Au₇Ag₂In₂ intermetallic [C2/m] by TASK → density of states N(E) averaged over approximately E_F ± 0.4 eV 0.275 states/eV per atom
NpCuPO [P4/nmm] by DFT-LDA → density of states N(E) averaged over approximately E_F ± 0.4 eV 1.237 states/eV per atom, spin polarization around the Fermi energy 93.04 %, largest atomic spin magnetic moment 2.621 μ_B
La₃Cu₄Al₄ intermetallic [I4̄2m] by GGA-PBEsol → density of states N(E) averaged over approximately E_F ± 0.4 eV 0.584 states/eV per atom
La₃IrNi₂Sn₃ intermetallic [P31m], neutral vacancy on the Sn sublattice, 27-atom cell by vdW-DF2 → density of states N(E) averaged over approximately E_F ± 0.4 eV 0.601 states/eV per atom
MgIrRhAl intermetallic [F4̄3m] by r²SCAN → density of states N(E) averaged over approximately E_F ± 0.4 eV 0.285 states/eV per atom
TiRh₂Ni intermetallic [P4/mmm], neutral Ni on the Ti site, 32-atom cell by HSE → density of states N(E) averaged over approximately E_F ± 0.4 eV 0.422 states/eV per atom, spin polarization around the Fermi energy -23.95 %, total magnetization of the cell 12.44 μ_B, largest atomic spin magnetic moment 1.278 μ_B
TiSi2 [P3212], Cr substituting for Si, 1 in 18 by r²SCAN → density of states N(E) averaged over approximately E_F ± 0.4 eV 0.469 states/eV per atom
YZnIn₂ intermetallic [P4/mmm] by r2SCAN+D3(BJ) → density of states N(E) averaged over approximately E_F ± 0.4 eV 0.327 states/eV per atom
AuAg₆In₂ intermetallic [C2/m], neutral vacancy on the In sublattice, 36-atom cell by DFT-LDA → density of states N(E) averaged over approximately E_F ± 0.4 eV 0.289 states/eV per atom
GeSi₆C [Amm2], Sn replacing Si (next to 1 C), 1 in 24 by DFT-LDA → density of states N(E) averaged over approximately E_F ± 0.4 eV 0.119 states/eV per atom
indium aluminum antimonide In₂AlSb₃ [P1] by DFT-LDA → density of states N(E) averaged over approximately E_F ± 0.4 eV 0.398 states/eV per atom
Cs₂NbClI₅ [I4mm], neutral vacancy on the I sublattice (site 2 of 2), 36-atom cell by r2SCAN+SOC → density of states N(E) averaged over approximately E_F ± 0.4 eV 0.753 states/eV per atom
Ni₆AuAg₃In₂ intermetallic [P3m1] by r²SCAN → density of states N(E) averaged over approximately E_F ± 0.4 eV 0.989 states/eV per atom
Ir₄PtAl₅ intermetallic [P4/mmm], Ge replacing Al (next to 8 Ir), 1 in 20 by SG4 → density of states N(E) averaged over approximately E_F ± 0.4 eV 0.229 states/eV per atom
W₂B (ditungsten boride) [I4/mcm] by M11-L → density of states N(E) averaged over approximately E_F ± 0.4 eV 0.427 states/eV per atom
Pt₉Pd₂Au intermetallic [P4/mmm], neutral Pd on the Pt site (site 2 of 4), 24-atom cell by HSE → density of states N(E) averaged over approximately E_F ± 0.4 eV 1.051 states/eV per atom